BeOs2Si (Fm-3m, No. 225), (110) facet, 8.1 Å film
functional: MACE-MPA-0 (machine-learned potential)
γ_surf: 2.2 J m⁻²